First-principles data

Formula & Symmetry & System & Method & Remark & Defect formation enthalpy ΔH$_f$ [eV] \\
\hline
SnGe2SeTe2 & P3m1 & neutral Ge-on-Se antisite, 24-atom cell, from the pure elements & DFT (PBEsol) & doubtful: it includes the strain energy of another functional's geometry & 1.76 \\